compound	symmetry	system	theory	remark	result
amorphous In-Zn oxide (In:Zn = 1:2)	-	O atom (bonded to 1 In and 3 Zn; 2.67 Å from the defect) at an O vacancy holding one H (charge -1; as H on metal; the missing O was bonded to 2 In and 2 Zn; nearest metals In at 1.9 Å, Zn at 2.1 Å, Zn at 2.1 Å, In at 2.2 Å and Zn at 3.5 Å)	HSE06 on r2SCAN geometries	such values missed their lab check; a learned potential made the glass; it may ionize in a larger cell; metals trap two of the electrons, and in HSE06 such forms are almost never as stable as charge +1	¹⁷O quadrupolar coupling constant C_Q -4.44 MHz
amorphous In-Ga-Zn oxide (In:Ga:Zn = 1:2:1)	-	O atom (bonded to 1 In and 2 Ga at 1.85 to 2.18 Å), defect-free, quenched sample 6	HSE06 on r2SCAN geometries	such values missed their lab check; a learned potential made the glass	¹⁷O quadrupolar coupling constant C_Q 5.91 MHz
the gas-phase ligand exchange ScCp2Cl + Zn(C2H5)2 → Sc(C2H5)Cp2 + Zn(C2H5)Cl	-	-	collision-limit rate theory on PW6B95-D3(BJ)//ωB97X-D3(BJ)	not checked against measurements; no saddle was found, and the real rate may be far lower	log10 of an upper limit on the rate constant (cm³ molecule⁻¹ s⁻¹) at 100 °C in the high-pressure limit -18.5; log10 of an upper limit on the rate constant (cm³ molecule⁻¹ s⁻¹) at 200 °C in the high-pressure limit -16.7; log10 of an upper limit on the rate constant (cm³ molecule⁻¹ s⁻¹) at 300 °C in the high-pressure limit -15.5; log10 of an upper limit on the rate constant (cm³ molecule⁻¹ s⁻¹) at 400 °C in the high-pressure limit -14.7
α-cristobalite SiO2(101) with 4.9 single silanols per nm²	-	band of the Si-O stretch of OH bonded to Hf and Si (one mode per cell) at the reacting site after the step O-Hf(C5H5)(OH)2* + H2O → O-Hf(OH)3* + CpH (earlier: HfCp(NMe2)3 binds at O-H and loses NMe2 as HNMe2, then H2O replaces the grafted group's NMe2 with OH, releasing HNMe2 (twice)), 1.6 nm² cell	GGA-PBEsol	the product may have lower forms	average length of the bonds undergoing the stretching vibration 1.654 Å
MoO$_{2}$Cl* ⟶ MoOCl* + O* on a 8.9 nm⁻² O-precovered, Si-terminated Mo$_{3}$Si(110) surface	-	periodic surface cell of 1.35 square nanometres	harmonic transition-state theory on rev-vdW-DF2	this method missed its lab check on clean surfaces' barriers; the surface itself rearranges; the layer rearranges into a higher form than its reference, and a lower one may exist; the layer has a lower arrangement that the search missed; the barrier may be far too high, as the path may not begin at the reactant's lowest pose	log10 k$_{fwd}$ (s⁻¹) at 200 °C 6.5; log10 k$_{fwd}$ (s⁻¹) at 300 °C 7.6; log10 k$_{fwd}$ (s⁻¹) at 400 °C 8.4
MoI$_{4}$_ads + H_ads → MoI$_{3}$_ads + HI_ads on mixed Mo/Si-terminated tetragonal MoSi$_{2}$(110)	-	-	r2SCAN+rVV10//rev-vdW-DF2	the same calculation in rev-vdW-DF2 missed its lab check; no saddle, and the path may rise further; the top lies below the separated reactants or products	energy of the highest point on the proposed path relative to the reactants adsorbed separately 1.69 eV
a single Si adatom on bare InAs(110)	-	-	transition-state theory on r2SCAN+rVV10	this method missed its lab check on barriers; a lower site may have been missed; the adatom is metastable, as it's lower once it enters or rearranges the surface	single-path hopping rate in the second most favourable direction at 25 °C 0.00011 s⁻¹; single-path hopping rate in the second most favourable direction at 100 °C 0.30 s⁻¹; single-path hopping rate in the second most favourable direction at 250 °C 2500 s⁻¹; single-path hopping rate in the second most favourable direction at 400 °C 380000 s⁻¹
(100) surface of Si$_{0.5}$Ge$_{0.5}$ in the 2×1 reconstruction with one H at each end of every dimer	-	etch step (*Ge)(*Si)(*SiH)GeF + HF(g) → (*Ge)(*Si)GeF2 + *SiH2 (HF breaking the Ge-Si dimer bond), initial d(Ge–F) = 1.77 Å, d(Ge–Si) = 2.40 and 2.46 Å, d(Ge–Ge) = 2.44 Å at the reacting Ge, cleaved bond 2.46 Å, cell area 1.22 nm²	transition-state theory on HSE06-D3(BJ)//r2SCAN+rVV10	r2SCAN+rVV10 missed its lab check on barriers; one random arrangement of the alloy	log10 of the rate of passage through the TS in s⁻¹ per free site from the gas-phase reactant at 1 Torr and 25 °C -16.1; log10 of the rate of passage through the TS in s⁻¹ per free site from the gas-phase reactant at 1 Torr and 250 °C -7.9; log10 of the rate of passage through the TS in s⁻¹ per free site from the gas-phase reactant at 1 Torr and 600 °C -3.3; log10 of the rate constant in s⁻¹ for passage from the adsorbed state through the TS at 25 °C -14.0; log10 of the rate constant in s⁻¹ for passage from the adsorbed state through the TS at 250 °C -2.5; log10 of the rate constant in s⁻¹ for passage from the adsorbed state through the TS at 600 °C 3.6
transfer of one hydrogen atom from Si$_{3}$H$_{8}$* to the surface, leaving SiH$_{3}$SiH$_{2}$SiH$_{2}$*, on CoSi(100) (Co/Si-terminated, 4.3 preadsorbed PF$_{3}$/nm²)	-	periodic surface cell of 1.17 square nanometres	r2SCAN+rVV10//rev-vdW-DF2	the same calculation in rev-vdW-DF2 missed its lab check on clean surfaces' barriers; the slab's lower magnetic state isn't used	intrinsic activation energy of the surface step, from the adsorbed reactant 0.11 eV; energy of the activated complex relative to the reactant in the gas phase -1.27 eV
a 3-atom W cluster on Ge(100)-(2×1), with one H on each dimer atom	-	lowest form found, including any reaction with the surface	rev-vdW-DF2	the same calculation in r2SCAN+rVV10 missed its lab check; an atom lies within the surface; may include a change of the surface itself; it reacts with the surface, and a lower structure may well be missing	−E$_{form}$ per atom of the adsorbed cluster, relative to isolated adatoms (positive = stable) 0.71 eV
HfN	Fm-3m	free-standing 0.45 nm thick (100) film, 2-layer slab	PBEsol on rescaled r2SCAN geometries	this method missed its lab check on elements' work functions	WF 2.88 eV
nitrided SiO$_{2}$ on the (0001) and (000-1) faces of 4H-SiC	-	C atom (bonded to 4 Si at 1.79 to 1.86 Å; 2.7 Å from the defect's centre; 1.6 Å into the 4H-SiC from the interface at the Si face (0001) of 4H-SiC) at interstitial H (charge 0; spin moment 1 μB; 1.1 Å into the amorphous SiO2 from the interface at the Si face (0001) of 4H-SiC) in a stack	PBEsol ΔSCF on HSE06 geometries	atoms' shifts narrowly missed their lab check; one small model of the interface; the mean of any spin-split line	XPS binding-energy shift of C 1s from the same atom's defect-free value 0.56 eV
tetragonal SrTiO$_{3}$	-	Co$_{\mathrm{Ti}}$ defect, total magnetic moment 2 μB for q = +1 and 1 μB for q = 0	r2SCAN + one-dimensional multiphonon theory with HSE06 coupling	the same atoms are lower as another defect; the spin is unsure; depends on the cell's size; may include a distortion of the host itself; such values missed their lab check badly, and real capture can be far faster	σ$_{p}$ (direct multiphonon, 300 K, q = 0) 1.5e-16 cm²
Ag segregated at the Σ5 (210)[001] symmetric tilt grain boundary in bcc W	-	areal solute density 1/0.90 nm⁻²	r2SCAN meta-GGA	this method missed its lab check	E$_{seg}$ at the most favorable segregation site, relative to a substitutional site in bulk W (negative if bound) -1.49 eV
reaction Ir(EtCp)(cod)* → Ir(cyclo[C(CH2CH2)CHCHCHCH])(cod)* + H* on Ir(100)	-	cod: 1,5-cyclooctadiene	harmonic transition-state theory on rev-vdW-DF2	this method missed its lab check on barriers	log10 k$_{fwd}$ (s⁻¹) at 200 °C 8.7; log10 k$_{fwd}$ (s⁻¹) at 300 °C 9.4; log10 k$_{fwd}$ (s⁻¹) at 400 °C 9.9; reactive sticking coefficient at 300 °C (log10) 0.0
gas-phase silylation Sc(acac)3 + SiH4 → Sc(SiH3)(acac)2 + Hacac	-	Hacac: acetylacetone (enol), acac: acetylacetonate	transition-state theory with Eckart tunneling on ωB97M-V//ωB97X-D3(BJ)	not checked against measurements	log10 of the high-pressure-limit rate constant (cm³ molecule⁻¹ s⁻¹) at 100 °C -43.5; log10 of the high-pressure-limit rate constant (cm³ molecule⁻¹ s⁻¹) at 200 °C -37.2; log10 of the high-pressure-limit rate constant (cm³ molecule⁻¹ s⁻¹) at 300 °C -33.1; log10 of the high-pressure-limit rate constant (cm³ molecule⁻¹ s⁻¹) at 400 °C -30.1
gaseous ReOF5	-	name: pentafluorooxorhenium	binary-encounter-Bethe (BEB) theory on G0W0 levels//ωB97X-D3(BJ)	not checked against measurements	electron-impact total ionization cross section (TICS) at 200 eV 10.3 Å²; electron-impact total ionization cross section (TICS) at 500 eV 6.88 Å²; electron-impact total ionization cross section (TICS) at 1000 eV 4.40 Å²
amorphous Ga-Zn oxide (Ga:Zn = 1:1)	-	Zn atom (bonded to 4 O at 1.90 to 2.29 Å), defect-free, quenched sample 3	HSE06 on r2SCAN geometries	such values missed their lab check; a learned potential made the glass	⁶⁷Zn quadrupole coupling constant (C_Q) 35.0 MHz
hexagonal La2O3	P-3m1	Hf on La's site next to Zr on La's site, charge +1, spin 1/2, about Cs symmetry, nucleus: O with 1 Zr at 2.07 Å and 3 La at 2.40 to 2.44 Å, 2.07 Å from the atom with the most spin, mean of 2 alike	r2SCAN on HSE06 geometries	this charge is never the stable one; the sign means little, as η is near 1	nuclear quadrupole coupling constant of ¹⁷O -0.58 MHz
a-InGaZnO (In:Ga:Zn = 1:3:6)	-	Zn atom (with a share of the trapped electrons; neighbours O at 2.00, 2.02 and 2.05 Å; nearest metal Zn at 2.53 Å; 1.69 Å from the defect) at an O vacancy (charge 0; the missing O was bonded to 1 Ga and 3 Zn; nearest metals Zn at 1.7 Å, Zn at 1.7 Å, Zn at 1.9 Å, Ga at 2.1 Å and Ga at 3.3 Å)	LAK on r2SCAN geometries	such values missed their lab check; a learned potential made the glass	⁶⁷Zn quadrupole coupling constant (C_Q) -13.3 MHz; EFG tensor asymmetry 0.66
4H-SiC	P63mc	S on C's site next to Si on C's site, 4H polytype, charge 0, C1 symmetry, local vibrational mode: the 2nd highest of 3, in a phonon gap	HSE06 at r2SCAN's lattice	its lab check passed, but had no case like this	harmonic wavenumber 675 1/cm
normal Al-O bond in the near-interface region of the Al$_{2}$O$_{3}$/4H-SiC(0001) stack	-	1.3 Å into the amorphous Al2O3 from interface 1, the Si face, (0001), of 4H-SiC against Al2O3, total charge 0, reaction: Al-O + H2 → Al-H + H-O	r2SCAN + harmonic transition-state theory	one path at one site in one model; the bonds that change differ from those named; only H's modes are counted; no tunnelling; not checked against measurements	KIE (k$_{H}$/k$_{D}$) of the forward reaction at 125 °C 3.2; KIE (k$_{H}$/k$_{D}$) of the forward reaction at 400 °C 2.4; H/D KIE for the reverse step at 125 °C 4.1; H/D KIE for the reverse step at 400 °C 2.5
gaseous NbCl4(OiPr)	-	name: tetrachloro(isopropoxo)niobium	ωB97M-V//ωB97X-D3(BJ)	-	Nb 4d character of the added electron's orbital in the geometry-optimised anion 68 %; Cl 3p character of the added electron's orbital in the geometry-optimised anion 25 %; residual weight of the relaxed anion's extra-electron orbital after projecting out the occupied free-atom shells 6 %; rms radius of the anion orbital holding the extra electron after geometry relaxation 1.6 Å
GaAs	-	Ga$_{\mathrm{As}}$ defect, total magnetic moment 0 μB for q = 0 and 1 μB for q = -1	DD-r2SCAN	the spin is unsure; such values missed their lab check	E$_{rel}$ (q = 0, from the q = -1 geometry) 0.13 eV; S (q = 0, from the q = -1 geometry) 11; 1D effective phonon energy ħΩ, charge 0, 0/-1 CCD 11 meV; E$_{rel}$ (q = -1, from the q = 0 geometry) 0.31 eV; S (q = -1, from the q = 0 geometry) 15; 1D effective phonon energy ħΩ, charge -1, 0/-1 CCD 20 meV